Calculated properties

Within PBEsol, a freestanding 1 nm thick membrane with (111) surface orientation, made of Ni (nickel) (Fm-3m) (5-layer slab at 300 K, current in the [10-1] direction, from site projections within atomic spheres) is found to have a share of the ballistic conductance (layer 1 from the top) of 21.7 %, a share of the ballistic conductance (layer 2 from the top) of 19.6 % and a share of the ballistic conductance (layer 3 from the top) of 17.4 %.
Within PBEsol on HSE06 geometries, Al on Si's site next to P on Si's site in ZrSiO4 (I41/amd) (charge +1, spin 1/2, about Cs symmetry, nucleus: Zr with 8 O at 2.07 to 2.30 Å, 2.23 Å from the atom with the most spin) (remark: the isotropic part lacks core polarization) is found to have an axial ⁹¹Zr hyperfine coupling b (A∥ = a + 2b) of 0.34 MHz.
A pair made of Si on the Hf site and Si on the Hf site in zircon-type hafnium silicate (q = -1, S = 1/2, approximately C1 symmetry) was studied in r2SCAN on HSE06 geometries (remark: this charge is never the stable one), where its net spin on all the Hf atoms equals 0.00 electrons, its net spin on all the O atoms equals 0.37 electrons and its net spin on all the Si atoms equals 0.63 electrons.
the gas-phase ion-pair formation e⁻ + SiCl2(SMe) → SiCl2⁻ + SMe⁺ (rearranged) + e⁻ was studied in PBE0-D3(BJ)//ωB97X-D3(BJ) (remark: not checked against measurements), where its thermochemical threshold energy at 0 K equals 8.78 eV.
Within r2SCAN+rVV10, a Li dopant on a Ge site in Ge<sub>4</sub>SeS<sub>3</sub> (P-1) (chemically ordered alloy, 2i site, 3 S neighbors, mean bond length 2.44 Å) is found to have a distance from the Li atom to its nearest neighbour, S (charge -1) of 2.41 Å and a displacement of the Li atom from the lattice site (charge -1) of 0.28 Å.
B at the Σ19 (116)[1-10] symmetric tilt grain boundary in bcc W (one solute atom per 0.62 nm²) was studied in r2SCAN (remark: not checked against measurements), where its free-surface segregation energy from an interstitial site in bulk W (negative if bound) (solute left where the cleavage finds it) equals -3.75 eV.
Within r2SCAN-D4/SMD//B3LYP-D4, the aqueous cleavage of the Si-O bond of SiF3-OSiH3 (a cluster model of SiO2) by F⁻ (no further explicit waters, etchant at 1 mol/L, associative path) (remark: this method missed its lab check; the vibrations don't confirm a saddle; with so few waters the separated reactants lie too high, so the etchant seems too reactive) is found to have a Gibbs energy of the first transition state relative to the separated reactants (Si-F forms, 25 °C) of 15.0 kJ/mol.
NiSi<sub>2</sub> (nickel disilicide) (Fm-3m) (fluorite, sheared on the (111) plane in the [11-2] direction, all other stresses relaxed to zero) was studied in r2SCAN, where its distance between the Si-Si neighbours that the load stretches most (at 28% shear strain) equals 3.256 Å.
Within optB88-vdW//rev-vdW-DF2, CH<sub>3</sub>CH(CH<sub>3</sub>)NCH* → CH<sub>3</sub>C(CH<sub>3</sub>)NCH* + H* on the Al-terminated NiAl(100) surface (remark: not checked against measurements) is found to have a reaction energy (each species adsorbed separately) of 0.50 eV.
Within binary-encounter-Bethe (BEB) theory on G0W0 levels//ωB97X-D3(BJ), gaseous La(iPrCp) (name: (isopropylcyclopentadienyl)lanthanum) (remark: not checked against measurements; a ground state's spin is unsure; spin-contaminated) is found to have a total electron-impact ionization cross section at 8 eV of 3.95 Å², a total electron-impact ionization cross section at 10 eV of 6.22 Å², a total electron-impact ionization cross section at 12 eV of 8.16 Å², a total electron-impact ionization cross section at 15 eV of 11.6 Å², a total electron-impact ionization cross section at 20 eV of 17.2 Å² and a total electron-impact ionization cross section at 30 eV of 24.5 Å².
Zr diffusion in Rh (bulk) was studied in RPBE (remark: the same calculation in r2SCAN missed its lab check), where its energy of the substitutional Zr above the most stable state of Zr there equals 0.00 eV and its energy of the pair of substitutional Zr and a vacancy on Rh sites above the most stable state of Zr there equals 1.56 eV.
Within HSE06, a C vacancy near the Al<sub>2</sub>O<sub>3</sub>/4H-SiC(0001) interface (4.0 Å deep in 4H-SiC from interface 1, Al<sub>2</sub>O<sub>3</sub> on the (0001) Si face, 4-fold Si-coordinated site) (remark: one site in one model; this method missed its lab check) is found to have a transition level above valence band of 4H-SiC (-1/-2) of 2.81 eV, a transition level below conduction band of 4H-SiC (-1/-2) of 0.32 eV, a transition level above valence band of amorphous Al2O3 (-1/-2) of 4.34 eV and a transition level below conduction band of amorphous Al2O3 (-1/-2) of 1.09 eV.
the aqueous cleavage of the Si-O bond of SiF3-OAl(OH)3⁻ (a cluster model of a silicate of Al) by water (helped by H3PO4) (3 additional explicit water molecules, 1 M etchant, associative mechanism) was studied in ωB97M-V/SMD//B3LYP-D4 (remark: this method missed its lab check; includes the metal's uptake of water; the metal may hold too few waters; forms with a further bridge, which can be much lower, were left out), where its electronic energy of the reactant complex relative to the separated reactants equals -73.2 kJ/mol, its electronic energy of the first transition state relative to the separated reactants (Si-O forms and H transfer) equals -56.0 kJ/mol, its electronic energy of the first intermediate relative to the separated reactants (adduct) equals -101.1 kJ/mol, its electronic energy of the second transition state relative to the separated reactants (2 H transfers) equals -80.8 kJ/mol, its electronic energy of the second intermediate relative to the separated reactants (adduct) equals -81.2 kJ/mol and its electronic energy of the third transition state relative to the separated reactants (Si-O forms) equals -53.9 kJ/mol.
gaseous SnMe3(SMe) (name: (methanethiolato)trimethyltin) was studied in binary-encounter-Bethe (BEB) theory on Hartree-Fock orbitals with an ωB97M-V threshold (remark: this method missed its lab check), where its peak total electron-impact ionization cross section equals 19.6 Å².
a freestanding (110)-oriented rutile TiO<sub>2</sub> (P42/mnm) film 6 cation layers thick (2×1 in-plane supercell, bare slab, 2 In replacing Ti plus 1 O vacancy in a 38 Å² cell, dopants in the topmost cation layer) was studied in r2SCAN+rVV10 (remark: this method missed its lab check), where its segregation energy from the film's middle (negative if favorable) equals -0.515 eV per In.
Within RPBE at r2SCAN's lattice, a pair made of an Y dopant on a Zr site and a C dopant on an O site in monoclinic zirconium dioxide (P2<sub>1</sub>/c) (q = -1, 4-coordinate O site, point group C1) is found to have a bond length C-O (at the defect) of 1.561 Å.
A Ga atom (bonded to 5 O; 3.99 Å from the defect) at interstitial H (charge -1; as a hydroxyl; nearest metals Ga at 2.6 Å, In at 2.7 Å, In at 2.8 Å, In at 3.0 Å and In at 3.4 Å) in amorphous In-Ga-Zn oxide (In:Ga:Zn = 3:2:1) was studied in r2SCAN (remark: not checked against measurements; a learned potential made the glass; it may ionize in a larger cell; metals trap two of the electrons, and in HSE06 such forms are almost never as stable as charge +1; without the cell's charged background, about 0.2 eV higher per unit of positive charge; with the core hole its sign may differ), where its initial-state Ga 1s binding-energy shift (relative to its element's mean in the defect-free film) equals -0.07 eV and its initial-state Ga 1s binding-energy shift (relative to the same atom without the defect) equals 0.03 eV.
Within PBEsol, B interstitial transport along the (113) twin in C54-structured TiSi<sub>2</sub> (a shortest, c longest) (remark: not checked against measurements) is found to have a migration barrier (along [1-10]) of 1.40 eV, a migration barrier (in the plane, perpendicular to [1-10]) of 1.69 eV, a migration barrier in the easiest direction minus the bulk's of -0.35 eV and a migration barrier in the easiest direction minus the bulk's, plus the segregation energy of -1.21 eV.
Within LAK on r2SCAN geometries, an In atom (bonded to 6 O; 3.94 Å from the defect) at an O vacancy holding one H (charge +1; as H on metal; the missing O was bonded to 2 Ga; nearest metals Ga at 1.8 Å, Ga at 2.4 Å, Zn at 2.7 Å, Ga at 2.9 Å and Zn at 3.0 Å) in amorphous In-Ga-Zn-O (In:Ga:Zn = 1:4:1) (remark: such values missed their lab check, which had only other elements; a learned potential made the glass) is found to have a quadrupole coupling C_Q of ¹¹⁵In of 257 MHz.
An O atom (bonded to 1 In, 1 Ga and 1 Zn; 3.32 Å from the defect) at an O vacancy holding one H (charge +1; as H on metal; the missing O was bonded to 1 In, 1 Ga and 1 Zn; nearest metals Ga at 1.9 Å, Zn at 1.9 Å, In at 2.2 Å, Ga at 3.5 Å and Ga at 3.5 Å) in amorphous InGaZnO<sub>4</sub> cooled from the melt at 3 K/ps was studied in HSE06 on r2SCAN geometries (remark: such values missed their lab check; a learned potential made the glass), where its quadrupole coupling C_Q of ¹⁷O equals 5.15 MHz.
The etch step (*O)3Si(CH3) + HF(g) + NH3(g) → (*O)2SiF(CH3) + *OH + NH3(g) (HF breaking the Si-O back bond, with NH3 as the proton's relay) on α-cristobalite SiO<sub>2</sub>(101) surface with 4.9 Si-CH<sub>3</sub> groups per nm² (supercell cross-section 1.63 nm²) was studied in r2SCAN+rVV10 (remark: the saddle may be that of another motion), where its zero-point correction to the activation barrier (from the adsorbed state) equals 0.09 eV and its zero-point correction to the transition-state energy (relative to the separated reactants) equals 0.25 eV.
Within binary-encounter-Bethe (BEB) theory on G0W0 levels//ωB97X-D3(BJ), gaseous SnH2Et2 (name: diethyldihydridotin) (remark: not checked against measurements) is found to have a total electron-impact ionization cross section at 10 eV of 0.0405 Å², a total electron-impact ionization cross section at 12 eV of 0.730 Å², a total electron-impact ionization cross section at 15 eV of 2.74 Å², a total electron-impact ionization cross section at 20 eV of 6.99 Å², a total electron-impact ionization cross section at 30 eV of 12.8 Å² and a total electron-impact ionization cross section at 50 eV of 16.8 Å².
(CH₃)₂NNH₂* → CH₃N(CH₂)NH₂* + H* on Ru(0001) already carrying 2.9 × 10¹⁴ CH₂CHCH₂/cm² (surface cell area 1.02 nm²) was studied in rev-vdW-DF2, where its C-H distance in the transition state (breaking bond) equals 1.43 Å, its magnitude of the transition state's imaginary frequency (rigid slab) equals 946 cm-1, its net Bader charge on the adsorbate in the transition state equals -0.02 e and its zero-point correction to the forward barrier equals -0.14 eV.
Within rev-vdW-DF2, the S adatom on the Al-terminated Al<sub>3</sub>Ti(110) surface (1.4 × 10¹⁴ S atoms/cm², lowest-energy position) is found to have a largest displacement of a host atom of 0.23 Å and a strain energy of the host lattice of 0.28 eV.